DFT results

HSE06 hybrid DFT run on wurtzite gallium(III) nitride [P6_3mc, no. 186], Ga-site Au, charge -1, spin 1/2, about C3v symmetry, nucleus: Ga with 4 N at 1.95 to 1.96 Å, 5.19 Å from the atom with the most spin (remark: the isotropic part lacks core polarization) finished: Fermi contact term for ⁶⁹Ga = -5.42 MHz, Ga-69 dipolar hyperfine constant A_dip (A∥ = A_iso + 2A_dip) = 0.27 MHz
rev-vdW-DF2 on r²SCAN+rVV10 geometries run on a-GeO2, one NH3 molecule, at one cell's bottleneck, in a ring of 11 Ge and 11 O atoms, centred 2.21 Å from the nearest atom of the undisturbed glass, closest contact H to O 1.84 Å (remark: not checked against measurements; a learned potential made the glass; a lower path may be missing) finished: activation energy for permeation, from the gas phase to the top of the easiest path through the glass = 0.32 eV, diffusion activation energy E_D (maximum along the most favourable pathway through the glass, measured from the most stable site) = 1.42 eV
transition-state theory on r²SCAN+rVV10 run on a-SiO2 (4.1 F/nm²), etch step (*O)SiF3 + ClF3(g) → *OClF2 + SiF4(g) (ClF3 breaking the last Si-O back bond; once the site has reacted with 2 HF), scission of the 1.60 Å bond at the Si with starting bonds Si-F 1.56, 1.57, 1.57 Å and Si-O 1.60 Å, in-plane cell area 1.45 nm² (remark: this method missed its lab check on barriers; a lower path may exist; one patch of a glass that a learned potential made; one site of one small amorphous model; the surface is metastable, as it has a lower form) finished: log10 of the reaction rate per free site in s⁻¹ from the gas phase at 1 Torr and 25 °C = -12.2, log10 of the reaction rate per free site in s⁻¹ from the gas phase at 1 Torr and 250 °C = -7.2, log10 of the reaction rate per free site in s⁻¹ from the gas phase at 1 Torr and 600 °C = -4.3, log₁₀ of the surface reaction rate constant k (s⁻¹) from the adsorbed state at 25 °C = -8.2, log₁₀ of the surface reaction rate constant k (s⁻¹) from the adsorbed state at 250 °C = -0.2, log₁₀ of the surface reaction rate constant k (s⁻¹) from the adsorbed state at 600 °C = 4.0
r²SCAN+rVV10 run on one Zr adatom at the A step of Pd(111), the step with a square microfacet (remark: this method missed its lab check on barriers; the adatom is metastable, as it's lower once it enters or rearranges the surface; the slab's magnetism may be an artefact) finished: edge-diffusion activation barrier at the lower step edge (hop mechanism) = 0.555 eV, step-edge (Ehrlich–Schwoebel) barrier for interlayer hopping, descent saddle minus terrace saddle = 1.328 eV, Schwoebel barrier for exchange at the step edge (descent saddle less terrace saddle) = 0.194 eV
harmonic transition-state theory on optB88-vdW//rev-vdW-DF2 run on the reaction Al(CH3CH(CH2)CH3)2(dmap)* → Al(CH3CH(CH2)CH3)(dmap)* + CH3CH(CH2)CH3* on Al/Cu-terminated η2-CuAl(001) (axes b < c < a), dmap: 1-dimethylamino-2-propoxide (remark: the same calculation in rev-vdW-DF2 missed its lab check on barriers) finished: log10(k_1/s⁻¹), forward step, T = 200 °C = 9.7, log10(k_1/s⁻¹), forward step, T = 300 °C = 10.2, log10(k_1/s⁻¹), forward step, T = 400 °C = 10.6, log₁₀(k_−1/s⁻¹), reverse step, per site with θ = 1 for each reacting adsorbate, T = 300 °C = 6.5, log10 of the reactive sticking probability at 300 °C = 0.0
HSE06-D3(BJ)//r²SCAN+rVV10 run on hydrogen-terminated silicon (110) with one Si-H bond per top-layer atom, etch step (*Si)(*SiH)Si(OH)2 + H2O2(g) → (*Si)Si(OH)3 + *SiH(OH) (H2O2 breaking the Si-Si chain bond; once the site has reacted with 1 H2O), in-plane cell area of 1.25 nm² (remark: not checked against measurements) finished: product energy relative to the separated reactants = -4.49 eV, reaction energy at the most favourable site found (product relative to separated reactants) = -4.66 eV
r2SCAN meta-GGA run on indium zinc oxide (amorphous, 5 In per 1 Zn), O atom (bonded to 4 In; 3.07 Å from the defect) at an O vacancy holding one H (charge -1; as H on metal; the missing O was bonded to 4 In; nearest metals In at 1.7 Å, In at 2.4 Å, In at 2.4 Å, In at 2.8 Å and Zn at 3.4 Å) (remark: not checked against measurements; a learned potential made the glass; metals trap two of the electrons, and in HSE06 such forms are almost never as stable as charge +1; without the cell's charged background, about 0.2 eV higher per unit of positive charge; with the core hole its sign may differ) finished: initial-state O 1s core-level binding energy shift relative to the O average in the defect-free film = 0.55 eV, change in the atom's initial-state O 1s binding energy on introducing the defect = 0.04 eV
r²SCAN+rVV10 run on bare Mo(110), band of the twist of NH2 bonded to Mo and N (mixed with the rock of NH2 bonded to Mo and N; one mode per cell) at the reacting site after the step N2H4 → NHNH2* + H* (N2H4 dissociates at a bond to H), 1.1 nm² cell (remark: such values missed their lab check in r2SCAN+rVV10; the product may have lower forms) finished: ω_harm = 1229 1/cm, harmonic vibrational frequency upon H-to-D isotopic substitution = 930 1/cm